DFT results

HSE06 run on cubic K4Ta3BiO12 (Im-3m, no. 229), neutral Ta vacancy, 40 atoms per supercell (remark: doubtful: the run may have ended in a false, metastable or unconverged electronic or spin state) finished: calculated largest spacing between adjacent energy levels near the Fermi level = 0.801 eV, calculated electronic gap between occupied and empty levels = 0.000 eV, largest on-site spin moment = 0.673 Bohr magnetons
HSE06 run on Cd6S2SeTe3 (Cm), neutral Se-on-S antisite (site 2 of 2), 36-atom cell finished: calculated largest spacing between adjacent energy levels near the Fermi level = 1.395 eV, calculated electronic gap between occupied and empty levels = 1.395 eV
HISS run on tetragonal In3AlSb4 (I-42m, no. 121) finished: calculated largest spacing between adjacent energy levels near the Fermi level = 1.225 eV, calculated electronic gap between occupied and empty levels = 1.225 eV
DSH run on triclinic H2VSeO5 (P-1, no. 2), substitutional S impurity at the O site (next to 1 Se and 2 V), 1-in-20 replacement (remark: doubtful) finished: calculated largest spacing between adjacent energy levels near the Fermi level = 5.011 eV
HSE06 run on monoclinic Cu4In3AlO8 (C2/m, no. 12) finished: calculated largest spacing between adjacent energy levels near the Fermi level = 1.939 eV, calculated electronic gap between occupied and empty levels = 1.939 eV
r2SCAN run on rhombohedral Mg3MoO6 (R-3, no. 148), substitutional Ta impurity at the Mo site (site 1 of 2), 1-in-4 replacement finished: calculated largest spacing between adjacent energy levels near the Fermi level = 2.913 eV, calculated electronic gap between occupied and empty levels = 0.000 eV
HSE06 run on cubic Mg2SiO4 (Fd-3m, no. 227), substitutional H impurity at the O site, 1-in-32 replacement finished: calculated largest spacing between adjacent energy levels near the Fermi level = 4.803 eV, calculated electronic gap between occupied and empty levels = 2.030 eV, total magnetic moment per cell = 1 Bohr magnetons, largest on-site spin moment = 0.046 Bohr magnetons; vs lab value: undoped Mg2SiO4 (forsterite, Pnma): band gap = 8.7 eV (300 K, normal-incidence specular reflectance)
DSH run on monoclinic AlB3P3As (Pm, no. 6) finished: calculated largest spacing between adjacent energy levels near the Fermi level = 0.991 eV, calculated electronic gap between occupied and empty levels = 0.991 eV
HISS run on tetragonal Sn2Si3 (I-4m2, no. 119) finished: calculated largest spacing between adjacent energy levels near the Fermi level = 0.786 eV, calculated electronic gap between occupied and empty levels = 0.786 eV
LC-ωPBE run on FeSO4 (Pnma) finished: calculated largest spacing between adjacent energy levels near the Fermi level = 10.08 eV, calculated electronic gap between occupied and empty levels = 10.08 eV, largest on-site spin moment = 3.562 Bohr magnetons; vs lab value: FeSO4 (CrVO4 type, Cmcm): ordered moment = 4.1 μB (for Fe)
HSE06 run on α-K2ZnBr4, neutral K vacancy (site 2 of 2), 28 atoms per supercell finished: calculated largest spacing between adjacent energy levels near the Fermi level = 5.040 eV, calculated electronic gap between occupied and empty levels = 0.000 eV
HSE06 run on monoclinic Y3Sc3In2N8 (Pm, no. 6), neutral interstitial Y, 32 atoms per supercell finished: calculated largest spacing between adjacent energy levels near the Fermi level = 1.575 eV, calculated electronic gap between occupied and empty levels = 0.000 eV